Relaxed structures from a DFT study of the aqueous equilibrium [Hf(HPO4)(H2O)6]²⁺ ⇌ [Hf(HPO4)(OH)(H2O)4]⁺ + H2O + H⁺; ligand, in any protonation state: phosphate

They can include metastable forms and fragments. Learned potentials proposed many of the starting structures.

A dissolved species (10 H, 1 Hf, 9 O and 1 P atoms, charge +1, singlet), relaxed in B3LYP-D4 in a continuum of water:
21
pbc="F F F"
Hf -0.06 0.52 -0.055
O -2.036 -0.218 0.383
P -1.837 -0.471 1.911
O -0.354 0.009 2.017
O -1.873 -2.055 2.167
O -2.819 0.136 2.84
O -0.404 2.414 0.026
O -1.109 0.206 -2.012
O 1.935 0.649 0.975
O 0.631 -1.6 -0.448
O 1.437 0.974 -1.724
H -0.467 3.37 -0.051
H 2.02 0.221 1.844
H 1.91 1.822 -1.687
H 0.4 -2.068 -1.267
H -1.875 -0.39 -2.057
H 1.506 -1.918 -0.17
H 2.777 0.534 0.505
H -1.263 -2.562 1.602
H -0.619 0.132 -2.848
H 2.098 0.297 -1.951

A dissolved species (12 H, 1 Hf, 10 O and 1 P atoms, charge +1, singlet), relaxed in B3LYP-D4 in a continuum of water:
24
pbc="F F F"
Hf 0.165 0.319 0.182
O -1.831 0.133 1.078
P -2.637 0.59 -0.169
O -1.432 0.929 -1.108
O -3.668 1.641 0.01
O -3.384 -0.698 -0.779
O 0.721 -0.477 -1.972
O 0.424 -0.777 2.202
O -0.456 -1.891 -0.143
O 2.305 -0.404 0.372
O 1.293 1.943 -0.983
O 0.388 1.929 1.365
H -0.669 -2.467 0.609
H 1.956 1.757 -1.667
H 1.641 -0.501 -2.283
H -0.055 1.927 2.225
H -0.413 -0.794 2.697
H 2.499 -1.315 0.652
H -2.789 -1.461 -0.889
H 1.08 -0.383 2.801
H 1.639 2.664 -0.43
H 0.199 -0.076 -2.686
H 0.065 -2.416 -0.772
H 2.957 -0.174 -0.311

A dissolved species (12 H, 1 Hf, 10 O and 1 P atoms, charge +1, singlet), relaxed in B3LYP-D4 in a continuum of water:
24
pbc="F F F"
Hf -0.444 0.396 0.33
O 1.057 -0.972 0.938
P 1.667 -2.181 0.204
O 2.167 -1.648 -1.199
O 0.73 -3.338 0.113
O 2.981 -2.653 0.954
O -2.389 0.508 -0.898
O -1.576 0.88 1.872
O -0.64 2.617 -0.262
O 0.407 0.232 -1.529
O 1.258 1.588 1.248
O -1.421 -1.654 0.283
H 0.132 0.581 -2.387
H 1.388 2.508 0.966
H -0.543 2.812 -1.209
H -0.82 -2.439 0.196
H -2.317 1.348 2.271
H -3.094 1.063 -0.523
H 3.68 -1.979 1.03
H -2.151 -1.763 -0.348
H -2.296 0.778 -1.827
H 1.557 -0.895 -1.515
H 2.127 1.155 1.267
H -1.459 3.057 0.023

A dissolved species (14 H, 1 Hf, 11 O and 1 P atoms, charge +1, singlet), relaxed in B3LYP-D4 in a continuum of water:
27
pbc="F F F"
Hf -0.407 0.267 0.199
O -0.491 -1.585 -0.861
P 0.099 -2.244 -2.115
O 0.209 -1.102 -3.212
O -0.604 -3.434 -2.654
O 1.6 -2.662 -1.743
O 0.179 -1.293 1.779
O -1.165 2.494 0.115
O -2.407 -0.004 0.117
O 0.124 0.93 -1.667
O 1.979 -0.523 -0.082
O -1.231 0.843 2.339
O 1.143 1.687 1.17
H 1.812 1.342 1.784
H -1.885 2.713 0.729
H 0.422 1.828 -1.862
H 0.264 -2.21 1.47
H -2.691 -0.764 -0.411
H -2.201 0.882 2.376
H 2.437 -0.743 0.746
H -1.483 2.755 -0.765
H 1.996 -1.979 -1.149
H -0.383 -1.304 2.572
H 0.223 -0.19 -2.752
H -0.9 1.599 2.85
H 2.523 0.162 -0.505
H 0.839 2.535 1.532

A dissolved species with 12 outer waters (34 H, 1 Hf, 21 O and 1 P atoms, charge +1, singlet), relaxed in B3LYP-D4 in a continuum of water:
57
pbc="F F F"
Hf 0.133 0.508 -0.047
O -1.992 0.051 0.058
P -2.036 -0.56 1.497
O -0.496 -0.536 1.768
O -2.56 -2.041 1.453
O -2.874 0.198 2.476
O -0.104 2.33 0.791
O -0.697 0.92 -2.046
O 1.995 0.073 1.053
O 0.733 -1.415 -1
O 1.789 1.503 -1.265
H -0.932 2.584 1.27
H 2.07 -0.603 1.781
H 1.769 2.497 -1.162
H 0.078 -1.869 -1.599
H -1.527 0.448 -2.324
H 1.068 -2.106 -0.368
H 2.874 0.134 0.61
H -2.02 -2.724 0.912
H -0.099 0.984 -2.842
H 2.72 1.215 -1.104
O 1.396 -3.266 0.848
H 2.086 -3.928 0.687
H 1.644 -2.813 1.685
O -1.17 -2.675 -2.39
H -1.014 -3.098 -3.247
H -1.881 -1.999 -2.528
O 0.554 0.147 4.199
H 0.033 -0.087 3.396
H 0.931 1.023 3.954
O -1.252 -3.823 0.147
H -0.318 -3.723 0.441
H -1.251 -3.533 -0.793
O 2.172 -1.705 3.05
H 3.06 -1.804 3.424
H 1.673 -1.103 3.663
O 1.073 1.175 -4.031
H 1.746 1.295 -3.335
H 1.31 0.342 -4.468
O -2.885 -0.591 -2.389
H -3.766 -0.36 -2.77
H -2.929 -0.449 -1.418
O 1.329 4.066 -0.682
H 2.019 4.502 -0.16
H 0.74 3.616 -0.022
O -2.391 2.87 2.217
H -2.16 3.236 3.084
H -2.619 1.921 2.389
O 4.175 0.462 -0.495
H 4.567 -0.274 -0.992
H 4.917 1.021 -0.216
O -5.335 0.044 -3.445
H -5.318 0.832 -4.011
H -5.698 -0.655 -4.013
O 1.398 2.616 3.133
H 2.341 2.609 2.909
H 0.935 2.515 2.266

A dissolved species with 12 outer waters (34 H, 1 Hf, 21 O and 1 P atoms, charge +1, singlet), relaxed in B3LYP-D4 in a continuum of water:
57
pbc="F F F"
Hf -0.075 0.317 0.639
O -1.868 -0.855 0.929
P -1.923 -0.861 2.491
O -0.612 -0.061 2.752
O -1.746 -2.34 3.029
O -3.183 -0.309 3.071
O -0.488 2.272 0.923
O -1.231 0.487 -1.219
O 1.818 0.425 1.749
O 0.726 -1.703 0.013
O 1.462 0.83 -0.896
H -1.212 2.684 0.429
H 1.91 -0.162 2.552
H 1.551 1.771 -1.202
H 0.25 -2.109 -0.769
H -2.23 0.464 -1.224
H 1.708 -1.77 -0.197
H 2.699 0.468 1.295
H -0.876 -2.772 2.767
H -0.932 1.06 -1.974
H 1.414 0.276 -1.727
O -4.802 0.912 1.237
H -4.788 1.859 1.443
H -4.213 0.494 1.916
O 0.603 -3.295 2.278
H 0.675 -2.844 1.404
H 0.701 -4.244 2.107
O 1.64 -1.189 3.88
H 0.735 -0.811 3.849
H 1.513 -2.058 3.446
O 3.303 -1.956 -0.489
H 3.726 -1.118 -0.193
H 3.465 -1.999 -1.444
O -0.546 -2.578 -2.153
H -1.499 -2.51 -1.871
H -0.412 -3.497 -2.431
O 1.245 4.333 0.671
H 2.027 4.209 1.23
H 0.649 3.566 0.88
O -3.012 -2.307 -1.072
H -3.501 -1.548 -1.445
H -2.627 -1.907 -0.256
O -3.889 0.401 -1.273
H -4.313 1.024 -1.881
H -4.244 0.615 -0.369
O 1.595 3.352 -1.82
H 1.533 3.839 -0.954
H 2.436 3.615 -2.222
O 1.118 -0.523 -3.184
H 0.562 0.202 -3.528
H 0.486 -1.23 -2.926
O -0.329 1.967 -3.27
H -0.967 2.49 -3.777
H 0.292 2.61 -2.858
O 4.245 0.435 0.555
H 5.012 0.411 1.15
H 4.416 1.166 -0.06

A dissolved species with 12 outer waters (36 H, 1 Hf, 22 O and 1 P atoms, charge +1, singlet), relaxed in B3LYP-D4 in a continuum of water:
60
pbc="F F F"
Hf -0.472 -0.441 0.749
O 1.029 -1.709 1.551
P 1.625 -3.058 1.102
O 1.98 -2.867 -0.441
O 0.701 -4.21 1.334
O 2.992 -3.304 1.828
O -2.267 -0.354 -0.628
O -1.824 -0.047 2.21
O -0.568 1.704 0.083
O 0.501 -0.869 -1.055
O 0.912 0.793 2.069
O -1.413 -2.508 0.65
H 0.054 -1.054 -1.908
H 0.647 1.727 2.057
H -0.194 1.98 -0.794
H -0.85 -3.243 0.989
H -2.783 -0.015 2.071
H -3.093 -0.01 -0.191
H 3.719 -2.598 1.647
H -1.702 -2.801 -0.264
H -2.148 0.172 -1.458
H 1.421 -2.088 -0.819
H 1.866 0.781 1.759
H -1.428 2.193 0.208
O -1.816 0.983 -2.975
H -2.486 1.517 -3.427
H -1.024 1.559 -2.864
O -4.296 0.719 0.748
H -5.196 0.751 0.392
H -3.938 1.639 0.687
O 4.802 -1.568 1.274
H 4.91 -1.794 0.32
H 4.342 -0.695 1.262
O 4.599 -2.404 -1.356
H 4.552 -1.675 -1.994
H 3.663 -2.597 -1.126
O -2.392 4.039 3.005
H -1.98 3.256 3.457
H -1.706 4.724 3.005
O -2.029 -3.4 -1.783
H -2.98 -3.454 -1.962
H -1.678 -2.748 -2.435
O -0.87 -1.515 -3.411
H -0.426 -1.683 -4.255
H -1.28 -0.62 -3.479
O 2.56 0.74 -1.535
H 3.176 0.325 -2.157
H 1.828 0.073 -1.385
O 3.375 0.789 1.062
H 3.874 1.598 1.255
H 3.166 0.825 0.091
O -2.855 3.022 0.565
H -3.099 3.722 -0.058
H -2.705 3.47 1.444
O 0.493 2.355 -2.316
H 1.355 1.888 -2.191
H 0.703 3.288 -2.478
O -1.394 1.784 4.142
H -1.514 1.091 3.437
H -0.437 1.82 4.295

A dissolved species with 12 outer waters (36 H, 1 Hf, 22 O and 1 P atoms, charge +1, singlet), relaxed in B3LYP-D4 in a continuum of water:
60
pbc="F F F"
Hf -0.729 -0.254 0.354
O 0.64 -1.779 0.897
P 0.972 -3.142 0.268
O 1.128 -2.865 -1.3
O -0.057 -4.185 0.558
O 2.39 -3.612 0.741
O -2.885 0.164 -0.136
O -0.992 0.526 2.248
O -0.85 1.956 -0.278
O -0.41 -0.73 -1.62
O 1.35 0.656 0.392
O -1.959 -2.078 0.757
H 0.075 -0.219 -2.299
H 1.462 1.64 0.324
H -0.781 2.151 -1.258
H -1.461 -2.922 0.847
H -0.661 1.405 2.48
H -3.379 0.561 0.628
H 3.111 -2.882 0.749
H -2.739 -2.281 0.154
H -3.092 0.664 -0.969
H 0.515 -2.109 -1.574
H 1.906 0.371 1.18
H -1.673 2.378 0.015
O -2.653 -1.455 -3.017
H -1.806 -1.279 -2.535
H -3.059 -0.566 -3.044
O 4.14 -1.719 0.796
H 3.739 -1.112 1.467
H 3.993 -1.26 -0.056
O -3.725 0.971 2.285
H -2.758 0.856 2.458
H -3.901 1.913 2.433
O -3.266 1.279 -2.561
H -3.987 1.891 -2.773
H -2.432 1.745 -2.794
O 2.804 -0.037 2.493
H 3.177 0.799 2.861
H 2.109 -0.344 3.128
O 1.689 3.331 0.195
H 0.738 3.526 0.157
H 1.991 3.721 1.031
O 3.837 2.361 3.361
H 3.689 2.542 4.302
H 3.386 3.087 2.901
O -0.728 2.39 -2.889
H 0.026 1.834 -3.201
H -0.544 3.295 -3.185
O 0.663 -0.758 4.053
H -0.001 -0.377 3.426
H 0.511 -1.715 4.026
O 1.259 0.626 -3.495
H 2.001 0.29 -2.939
H 1.328 0.165 -4.344
O -3.841 -2.774 -0.957
H -3.498 -2.3 -1.762
H -4.717 -2.394 -0.79
O 2.973 -0.493 -1.587
H 2.396 -0.072 -0.909
H 2.584 -1.38 -1.69

A dissolved species with 12 outer waters (38 H, 1 Hf, 23 O and 1 P atoms, charge +1, singlet), relaxed in B3LYP-D4 in a continuum of water:
63
pbc="F F F"
Hf -0.667 0.161 0.035
O 0.242 -1.557 0.883
P 0.32 -3.031 0.445
O 0.667 -3.008 -1.109
O -0.949 -3.789 0.711
O 1.522 -3.737 1.147
O -2.567 0.821 -1.162
O -1.874 0.814 1.559
O -0.281 2.262 -0.656
O -0.533 -0.859 -1.827
O 0.742 1.06 1.655
O -2.424 -1.488 0.17
H -1.368 -1.196 -2.2
H 0.289 1.608 2.336
H -0.684 2.565 -1.504
H -2.101 -2.345 0.532
H -2.812 0.556 1.606
H -3.166 1.362 -0.623
H 2.414 -3.206 1.173
H -2.753 -1.725 -0.738
H -2.353 1.367 -1.96
H 0.216 -2.18 -1.535
H 1.468 1.636 1.307
H -0.174 3.036 -0.04
O 1.571 0.36 -0.706
H 2.113 -0.402 -1.032
H 1.664 1.067 -1.361
O -2.965 -2.306 -2.336
H -2.785 -3.262 -2.142
H -3.857 -2.262 -2.711
O 0.353 0.569 -3.92
H 1.265 0.855 -3.763
H 0.114 0.006 -3.131
O 2.585 2.987 1.016
H 1.846 3.636 1.043
H 2.934 3.024 0.113
O -2.219 -4.781 -1.509
H -2.936 -5.364 -1.217
H -1.766 -4.489 -0.679
O 4.327 1.914 2.888
H 3.731 2.412 2.284
H 4.308 2.403 3.724
O -1.458 2.376 -3.074
H -1.783 3.035 -3.705
H -0.79 1.809 -3.545
O 2.858 -0.444 2.879
H 3.435 0.354 2.944
H 2.027 -0.093 2.502
O -4.538 -0.389 1.575
H -3.918 -0.912 1.02
H -5.163 0.003 0.947
O 3.676 -2.39 1.199
H 3.686 -2.046 0.28
H 3.436 -1.619 1.782
O 3.118 -1.732 -1.451
H 3.6 -1.739 -2.292
H 2.398 -2.391 -1.535
O 0.135 4.236 1.118
H -0.2 5.135 0.982
H -0.311 3.881 1.925
O -0.957 2.717 3.075
H -1.207 2.694 4.01
H -1.502 2.023 2.595

A dissolved species with 12 outer waters (38 H, 1 Hf, 23 O and 1 P atoms, charge +1, singlet), relaxed in B3LYP-D4 in a continuum of water:
63
pbc="F F F"
Hf -0.395 -0.005 0.436
O 0.897 -1.525 1.205
P 1.219 -2.937 0.689
O 1.532 -2.783 -0.867
O 0.101 -3.916 0.916
O 2.533 -3.467 1.343
O -2.483 0.259 -0.569
O -1.615 0.597 2.014
O -0.488 2.039 -0.45
O -0.219 -0.989 -1.435
O 0.846 1.187 2.009
O -1.722 -1.858 0.894
H -0.952 -1.551 -1.762
H 0.255 1.474 2.724
H -0.551 2.075 -1.427
H -1.255 -2.724 0.939
H -2.454 0.121 2.087
H -2.969 1.101 -0.343
H 3.31 -2.785 1.428
H -2.574 -2.014 0.412
H -2.447 0.224 -1.537
H 0.882 -2.078 -1.252
H 1.357 1.998 1.713
H -0.408 2.95 -0.061
O 1.733 0.569 -0.361
H 2.425 -0.092 -0.585
H 1.828 1.28 -1.039
O -3.846 2.488 0.076
H -3.757 3.172 -0.605
H -3.377 2.849 0.865
O -0.277 1.201 -3.07
H -0.873 1.105 -3.826
H -0.261 0.324 -2.6
O -0.392 4.379 0.82
H -1.102 4.079 1.446
H -0.726 5.173 0.377
O -2.281 3.133 2.258
H -1.996 2.167 2.257
H -2.606 3.33 3.149
O -2.118 -2.838 -2.424
H -1.713 -3.683 -2.089
H -2.241 -2.96 -3.377
O -0.999 -5.036 -1.309
H -1.668 -5.673 -1.014
H -0.599 -4.677 -0.477
O 3.152 0.015 3.172
H 3.658 0.805 3.417
H 2.328 0.361 2.766
O 2.122 2.347 -2.422
H 1.285 2.051 -2.848
H 1.976 3.28 -2.204
O 2.124 3.418 1.348
H 1.313 3.932 1.129
H 2.594 3.316 0.506
O 4.401 -1.752 1.524
H 3.997 -1.046 2.092
H 4.369 -1.407 0.604
O -3.983 -2.538 -0.469
H -3.461 -2.632 -1.302
H -4.564 -1.778 -0.62
O 3.769 -1.158 -1.092
H 4.215 -0.996 -1.936
H 3.15 -1.903 -1.239
